{"formula": "ZnGaON", "sg": "Pmc21", "xc": "DFT (r2SCAN)", "magnetic moment [μB per atom]": 0.00}
{"formula": "low-temperature phase MnBi", "xc": "DFT (r2SCAN)", "magnetic moment [μB per atom]": 1.98, "expt.": "saturation moment per atom 1.9 μB (NiAs type)"}